formula, space group, case, theory, result
Mg2Ag3In, Cmmm, "neutral interstitial C atom (C_{i}), 36-atom cell", PBEsol, density of states within about 0.4 eV of the Fermi level 0.271 states/eV per atom
Ag2Al(001) slab, P4/nmm, 12.0 Å film, PBEsol, density of states within about 0.2 eV of the Fermi level 0.431 states/eV per atom
Sc2SbO2, I4/mmm, "substitutional Ge on the Sb site (GeSb), 1 in 5", PBEsol, substitution energy 0.78 eV
Zr4Co7Ge6, Im-3m, "substitutional Al on the Co site (AlCo) (6-fold site), 1 in 14", PBEsol, substitution energy 1.81 eV